Computed values

Crystal	Case	Method	Remark	Fermi contact term for ¹¹⁵In [MHz]	Weakest principal hyperfine coupling to the indium-115 nucleus [MHz]	Principal value of A(¹¹⁵In) with the second-largest magnitude [MHz]	Strongest principal hyperfine coupling to the indium-115 nucleus [MHz]
amorphous InGaZnO4 with a low mass density of 5.53 g cm⁻³	In atom (neighbours O at 2.10, 2.12, 2.13 and 2.15 Å; nearest metal Ga at 3.08 Å; 2.22 Å from the defect) at an O vacancy holding one H (charge 0; as H on metal; the missing O was bonded to 2 In and 1 Ga; nearest metals In at 1.9 Å, Ga at 2.0 Å, In at 2.2 Å, Zn at 3.9 Å and Zn at 3.9 Å)	r²SCAN	not checked against measurements; a learned potential made the glass; this method's Ga and In couplings were 30 to 70% too small in two measured radicals; the isotropic part lacks core polarization; this form is never the stable one in HSE06	1781	1718	1724	1901